Calculated properties

## tetragonal BaC2 in I4/mmm
r²SCAN results
energy required to separate the solid into free neutral atoms: 5.84 eV atom⁻¹

## FeSi-type RuGe
r2SCAN+rVV10 results
energy required to separate the solid into free neutral atoms: 5.66 eV atom⁻¹

## orthorhombic perovskite SrZrO3 in Pnma
r2SCAN+rVV10 results
energy required to separate the solid into free neutral atoms: 6.95 eV atom⁻¹

## Re4Si7 in Cm
r²SCAN results
energy required to separate the solid into free neutral atoms: 6.13 eV atom⁻¹